| formula | symmetry | system | method | remark | result |
|---|---|---|---|---|---|
| VMnAlC | P3̄m1 | - | r²SCAN + spin-orbit coupling | - | MCA constant 0.014 MJ/m³; anisotropy energy E_ani 0.0039 meV per magnetic atom |
| B₂S₃ | P2₁/c | valence-band holes | r²SCAN + spin-orbit coupling | - | Seebeck coefficient α for a doping density of 1e+18/cm³ at 900 K 738 μV/K; Seebeck coefficient α for a doping density of 1e+19/cm³ at 900 K 539 μV/K; Seebeck coefficient α for a doping density of 1e+20/cm³ at 900 K 344 μV/K; Seebeck coefficient α for a doping density of 1e+21/cm³ at 900 K 170 μV/K |
| MnAl₂Se₃S | P1 | - | r2SCAN | - | rms displacement of Mn along the a axis at 298 K 0.113 Å; rms vibrational amplitude of Mn in the b direction at 298 K 0.111 Å; rms displacement of Mn along c at 298 K 0.123 Å; rms displacement of Al along the a axis at 298 K 0.104 Å; rms vibrational amplitude of Al in the b direction at 298 K 0.104 Å; rms displacement of Al along c at 298 K 0.101 Å |
| Zr₂FeNi₃ | R3̄m | - | r²SCAN + spin-orbit coupling | - | Zr orbital moment for magnetization along the c axis -0.017 μB; Fe orbital moment for magnetization along the c axis 0.057 μB; Ni orbital moment for magnetization along the c axis 0.024 μB; orbital magnetic moment of zirconium with spins along the a axis -0.014 μB; orbital magnetic moment of iron with spins along the a axis 0.056 μB; orbital magnetic moment of nickel with spins along the a axis 0.025 μB |
| Na₂HgNiF₆ | P2₁/c | - | r²SCAN+U | - | Hg-site Vzz -11.7 ×10²¹ V/m²; Hg quadrupolar asymmetry parameter ηQ 0.82 |
| MnRu₃Si₂ | P4/mmm | - | r²SCAN + spin-orbit coupling | - | m_orb(Mn) for M ∥ [1 1̄ 0] 0.018 μB; Mn orbital moment for magnetization along the c axis 0.018 μB |
| Mn₂ScO₆ | P3̄1m | - | r2SCAN | - | Curie temp. 286 K; TMF 329 K; ΘCW 329 K; magnon energy bandwidth 91 meV; quadratic spin-wave dispersion coefficient 282 meV Å²; exchange constant A 6.1 pJ/m |
| Ti₂TaO₆ | P4₂nm | - | r²SCAN+U | - | m* of holes parallel to the (001) plane 15 mₑ; c-axis hole effective mass 2.6 mₑ |
| Ag₄Bi₂O₅ | Pnna | - | GW (G₀W₀@r²SCAN) | - | computed energy gap 2.97 eV |
| W₃MoS₈ | P6̄m2 | conduction-band electrons | r²SCAN + spin-orbit coupling | The undoped crystal's own electrons and holes change the coefficient by 10 μV/K or more up to 10¹⁸ per cm³ at 900 K, and the second set's often at heavier doping and lower temperature too. Those values hang on the gap, and on giving electrons and holes the same relaxation time. r2SCAN usually makes a gap too narrow | (PF/τ)_max (300 K, abs(S) ≥ 100 μV/K) 11 ×10¹⁰ W/(m K² s) |
| LaIrAl₄Si₂ | P4/mmm | - | r2SCAN | - | Ir NQCC (absolute value) 196 MHz; highest ν_NQR(Ir) 98.2 MHz |
| CaHfTi₂O₇ | P1̄ | Ti-on-Hf antisite, site 2i at 0.5 0.76 0.97, in the growth that favours it most | r²SCAN with HSE06 band edges | - | formation energy with the Fermi level at midgap 0.26 eV |
| BaCuAs | P6₃/mmc | conduction-band electrons | r²SCAN + spin-orbit coupling | The undoped crystal's own electrons and holes change the coefficient by 10 μV/K or more up to 10²⁰ per cm³ at 300 K, up to 10²⁰ at 600 K and up to 10²¹ at 900 K, and the second set's often at heavier doping and lower temperature too. Those values, of which some even have their sign reversed, hang on the overlap, and on giving electrons and holes the same relaxation time. r2SCAN can close a real gap. HSE06 gives these bands a gap of 0.10 eV | Seebeck coefficient α for a doping density of 1e+18/cm³ at 900 K 8 μV/K; Seebeck coefficient α for a doping density of 1e+19/cm³ at 900 K 6 μV/K |
| Au₈GeSb₂ | C2/m | - | r2SCAN | - | Ge-site Vzz 1.86 ×10²¹ V/m² |
| 2H-AuAlO₂ | - | recoil-free γ-ray resonance absorption by gold-197 | r2SCAN | - | QS(Au) -1.35 mm/s; Au-site Vzz -12.7 ×10²¹ V/m²; Au quadrupolar asymmetry parameter ηQ 0.00 |
| orthorhombic perovskite YScO₃ | - | Zr atom occupying a Sc lattice site | r²SCAN with HSE06 band edges | further charges may be stable | trap depth Ec − Et (2−/3−) 0.26 eV |
| Ca4SbAsO | I4mm | - | r²SCAN + spin-orbit coupling | - | Seebeck coefficient S of the undoped material at 600 K -304 μV/K |
| Sr₈Al₇ | P2₁3 | - | r2SCAN | - | interstitial electron count per f.u. 0.06 |
| In3Al | P4/mmm | - | r2SCAN | - | energy above the hull (EAH) 122 meV atom⁻¹ |
| P4/mmm BaNb4O6(001) on I4mm Pb2ZrTiO6(110) [perovskite (100)] | - | - | r²SCAN+rVV10 with HSE06 band edges | this method failed a lab check: a barrier's change between two metals on one substrate | Schottky barrier to the conduction band 0.47 eV |
| SrV2O6 | Pnma | holes | HSE06 + spin-orbit coupling | The holes are so heavy that they may hop rather than move in bands, which the calculation assumes | largest ratio of power factor to scattering time at room temperature 11 ×10¹⁰ W/(m K² s) |
| CuZrVS₄ | Imma | - | r2SCAN | - | elastic stiffness constant C66 33.3 GPa |
| film of tin(100) on matlockite-structured bismuth oxychloride (001) | - | - | r²SCAN+rVV10 with HSE06 band edges | - | Schottky barrier to the conduction band 0.01 eV |
| Sr₆SbP₃ | P2₁/m | - | HSE06 + spin-orbit coupling | - | Seebeck coefficient S of the undoped material at 600 K -328 μV/K |
| Li₂AgNpCl₈ | P1̄ | - | r²SCAN+rVV10 shifted to the HSE06 gap | - | optical absorption coefficient for vertical transitions at a wavelength of 589 nm 12 per μm |
| CaSnO3 | R-3 | holes | HSE06 + spin-orbit coupling | - | Seebeck coefficient α for a doping density of 1e+18/cm³ at room temperature 838 μV/K; Seebeck coefficient α for a doping density of 1e+19/cm³ at room temperature 640 μV/K; Seebeck coefficient α for a doping density of 1e+20/cm³ at room temperature 442 μV/K; Seebeck coefficient α for a doping density of 1e+21/cm³ at room temperature 246 μV/K |
| BaCaSnSb₂ | Cmc2₁ | - | r²SCAN+rVV10 | - | rms displacement of Sn along the a axis at 298 K 0.149 Å; rms vibrational amplitude of Sn in the b direction at 298 K 0.132 Å; rms displacement of Sn along c at 298 K 0.138 Å; rms displacement of Sb along the a axis at 298 K 0.127 Å; rms vibrational amplitude of Sb in the b direction at 298 K 0.133 Å; rms displacement of Sb along c at 298 K 0.151 Å |
| SrPdIrO6 | P-31c | - | r²SCAN + spin-orbit coupling | - | Ir orbital moment for magnetization along the c axis -0.028 μB; O orbital moment for magnetization along the c axis 0.016 μB; m_orb(Ir) for M ∥ [1 1̄ 0] -0.002 μB; m_orb(O) for M ∥ [1 1̄ 0] 0.012 μB |
| SmCd₂ | P6/mmm | - | r2SCAN | - | energy above the hull (EAH) 0.0 meV atom⁻¹ |
| Pb₅I₂F₈ | R3m | valence-band holes | r²SCAN + spin-orbit coupling | - | Seebeck coefficient α for a doping density of 1e+18/cm³ at 600 K 557 μV/K; Seebeck coefficient α for a doping density of 1e+19/cm³ at 600 K 360 μV/K; Seebeck coefficient α for a doping density of 1e+20/cm³ at 600 K 169 μV/K; Seebeck coefficient α for a doping density of 1e+21/cm³ at 600 K 84 μV/K |
| GeVMoO₆ | Pc | - | r²SCAN+U shifted to the HSE06 gap | - | optical absorption coefficient for vertical transitions at a wavelength of 589 nm 13 per μm |
| interface between a-Al₀.₇Y₀.₃O₁.₅ and monolayer tungsten diselenide | - | - | r2SCAN | a learned potential made the glass; this method failed its lab check | insulator mass density ρ 3.710 g/cm3; optical dielectric constant of the insulator 3.046 |